TM run on Cu3Au-type PtNi₃, (111) in-plane biaxial strain of -1% (remark: doubtful) finished: net magnetization = 0.64 μB per atom; vs experiment: unstrained PtNi3 (Cu3Au type, Pm-3m): saturation moment per atom 0.415 μB (0 K, ordered state)
r²SCAN run on rhombohedral TaNbRuCo₃ (space group #160), (112̄0) in-plane biaxial strain of +0.8% (remark: doubtful) finished: net magnetization = 0.83 μB per atom
r²SCAN run on tetragonal Co₄Pt₅Cu (space group #123), (001) in-plane biaxial strain of +2% finished: net magnetization = 1.03 μB per atom
HSE06 run on monoclinic InMnI₃ (space group #12) finished: net magnetization = 1.00 μB per atom
LDA run on trigonal PbMoF₆ (space group #149), uniaxial ε_[0001] = +3%, ε⊥ = 0 finished: net magnetization = 0.25 μB per atom
PBEsol run on monoclinic PrCoC₂ (space group #9) finished: net magnetization = 0.47 μB per atom
PBEsol run on Fe3SnCd2 (space group P4/mmm), on the lattice of Fe3GaCd2 finished: net magnetization = 1.10 μB per atom
optB88-vdW run on trigonal K₂LiTiCl₆ (space group #164) finished: net magnetization = 0.10 μB per atom